DFT results

rev-vdW-DF2 gives the band of the antisymmetric C-H stretch of CH3 bonded to C (2 modes per cell) at the reacting site after the step O-H* + Hf(MeCp)2Me(OMe) → O-Hf(MeCp)Me(OMe)* + MeCpH on OH-terminated α-cristobalite SiO2(101) with 4.9 single Si-OH groups per nm² (lateral cell size 1.6 nm²) (remark: such values missed their lab check in r2SCAN+rVV10; the product may have lower forms) an intensity-weighted band centre (harmonic) of 3007 cm⁻¹.